* BiSbTe3 in P2/m, interstitial Cl, an ordered alloy: r2SCAN+rVV10 Bader charge on Cl for defect charge state q = +1 -0.61 e, Bader charge on Cl for defect charge state q = -1 -0.71 e